r2SCAN+rVV10 predicts that RhSc₂Zn(110) [Fm3̄m, cubic] (6.9 Å thick film) has a density of states within about 0.2 eV of the Fermi level of 0.728 states/eV per atom.